DFT results

Calculations on the reaction CCHCHC* → 2 CHC* on Al/Ru-terminated RuAl(110) with rev-vdW-DF2 (remark: this method missed its lab check) yield an activation barrier from the adsorbed reactant of 1.13 eV. With optB88-vdW//rev-vdW-DF2, we obtain for the elementary step Rh(CH2CHCH2)3* → Rh(CH2CHCH2)2(CH2CHCH)* + H* on CO-covered Rh(211) with 7.3 preadsorbed CO per nm² (simulation cell of 1.78 nm² in the surface plane) (remark: the same calculation in rev-vdW-DF2 missed its lab check on clean surfaces' barriers; an adsorbed state may be short-lived; the barrier may be too high, as the path starts above the reactants' lowest state) an activation barrier from the adsorbed reactant of 1.10 eV. With r2SCAN+rVV10//rev-vdW-DF2, we obtain for dissociation of adsorbed SiH2I2 into SiH2I* and I* on the Ni/Si-terminated (111) surface of NiSi at an EtCp precoverage of 1.9 nm⁻² (simulation cell of 1.54 nm² in the surface plane) (remark: the same calculation in rev-vdW-DF2 missed its lab check on clean surfaces' barriers) an activation barrier from the adsorbed reactant of 0.06 eV, a reverse activation barrier from the separately adsorbed products of 1.40 eV and an energy of the transition state relative to the gas-phase reactant of -1.08 eV. Calculations on the elementary step CH3CHCC* → CH3CCC* + H* at the Co/Si-terminated (110) surface of CoSi2 with r2SCAN+rVV10//rev-vdW-DF2 (remark: the same calculation in rev-vdW-DF2 missed its lab check) yield an activation barrier from the adsorbed reactant of 0.61 eV. Calculations on the reaction cyclo[CH(SiI2)CHCHCHCH]* → cyclo[CH(SiI)CHCHCHCH]* + I* on Si/Ti-terminated Ti5Si3(0001) with RPBE//rev-vdW-DF2 (remark: the surface itself rearranges; the program warned about an electronic state) yield an activation barrier from the adsorbed reactant of 0.55 eV. With RPBE//rev-vdW-DF2, we obtain for the reaction Ru(cymene)(chd)* → Ru(cyclo[C(CH(CH2)(CH3))CHCHC(CH3)CHCH])(chd)* + H* on Ru(10-15) precovered with 11.8 H per nm² (1.69 nm² cell, chd: 1,3-cyclohexadiene, cymene: p-cymene) (remark: an adsorbate's ring lies on the surface, and has nearly left its metal; an adsorbed state may be short-lived; it may split as it lands; the barrier may be far too high, as the path may not begin at the reactant's lowest pose; the reactant is unbound in this method, so this means little) an activation barrier from the adsorbed reactant of 1.29 eV. Calculations on CH2C(ads) → CHC(ads) + H(ads) on tetragonal MoSi2(110) (Mo/Si termination) with RPBE//rev-vdW-DF2 (remark: a much lower path may exist) yield an activation barrier from the adsorbed reactant of 1.69 eV. With rev-vdW-DF2, we obtain for the reaction chd* → cyclo[CH2CHCHCHCHCH]* + H* on Ir(111) precovered with 1.9 (Cp) per nm² (1.61 nm² cell, chd: 1,3-cyclohexadiene) (remark: this method missed its lab check on clean surfaces' barriers; the layer has a lower arrangement that the search missed) an activation barrier from the adsorbed reactant of 0.61 eV. With r2SCAN+rVV10//rev-vdW-DF2, we obtain for cyclo[C(CH3)CH2CH2CH2CH]* + * → cyclo[C(CH3)CH2CH2CHCH]* + H* on HfN(100) (Hf/N-terminated) (remark: the same calculation in rev-vdW-DF2 missed its lab check) an activation barrier from the adsorbed reactant of 0.91 eV and an energy of the transition state relative to the gas-phase reactant of -0.60 eV. With r2SCAN+rVV10//rev-vdW-DF2, we obtain for the reaction dmap* → CH3N(CH3)CH2C(CH3)O* + H* on Al/Ni-terminated NiAl(110) precovered with 2.4 dmap per nm² (1.64 nm² cell, dmap: 1-dimethylamino-2-propoxide) (remark: the same calculation in rev-vdW-DF2 missed its lab check on clean surfaces' barriers; the layer rearranges into a higher form than its reference, and a lower one may exist; the layer has a lower arrangement that the search missed) an activation barrier from the adsorbed reactant of 1.09 eV. With r2SCAN+rVV10//rev-vdW-DF2, we obtain for H atom transfer from adsorbed CH3N(CH3)CH2CH2 to the Al-terminated Ni2Al3(10-11) surface, leaving CH3N(CH3)CHCH2* (remark: the same calculation in rev-vdW-DF2 missed its lab check; the barrier may be too low, as DFT didn't follow the whole path) an activation barrier from the adsorbed reactant of 1.44 eV. Calculations on the surface reaction CH2CCHN* → CH2CCN* + H* over θ-CuAl2(101) (Al/Cu termination) with RPBE//rev-vdW-DF2 (remark: the surface itself rearranges) yield an activation barrier from the adsorbed reactant of 1.37 eV. Calculations on the reaction Mo(CH2CHCHCH2)3* → Mo(CH2CHCHCH2)2* + CH2CHCHCH2* on Mo(110) precovered with 1.7 CH2CHCHCH2 per nm² (1.75 nm² cell) with rev-vdW-DF2 (remark: this method missed its lab check on clean surfaces' barriers; the barrier may be far too high, as the path may not begin at the reactant's lowest pose; a lower path, on which other bonds change too, may exist; only an estimate, as no saddle converged) yield an activation barrier from the adsorbed reactant of 2.48 eV. Calculations on the ZrI3–H bond-breaking step ZrHI3* → ZrI3* + H* on Al-terminated D023-ZrAl3(110) with optB88-vdW//rev-vdW-DF2 (remark: the same calculation in rev-vdW-DF2 missed its lab check) yield an activation barrier from the adsorbed reactant of 0.55 eV. With RPBE//rev-vdW-DF2, we obtain for Cl transfer from adsorbed SiH2Cl2 to the surface, leaving adsorbed SiH2Cl, on Si-terminated C54-TiSi2(111) already bearing 4.4 CH3CH(CH3)O per square nanometer (simulation cell of 1.36 nm² in the surface plane) (remark: the surface itself rearranges; the layer rearranges into a lower form than its reference; an adsorbed state may be short-lived; the layer has a lower arrangement that the search missed; counts from the reactant's rearranged layer; the top may be too high, as its layer is in a higher form than the reactant's; the search may have missed a lower arrangement of the layer; getting through the layer probably has a higher barrier; the reactant is unbound in this method, so this means little) an activation barrier from the adsorbed reactant of 2.32 eV. With rev-vdW-DF2, we obtain for the reaction Al(CH3CH(CH2)CH3)2(acac)* → Al(CH3CH(CH2)CH3)2* + acac* on Al/Cu-terminated η2-CuAl(001) (axes b < c < a) (acac: acetylacetonate) (remark: this method missed its lab check; only an estimate, as no saddle converged) an activation barrier from the adsorbed reactant of 1.53 eV and an energy of the transition state relative to the gas-phase reactant of -0.91 eV.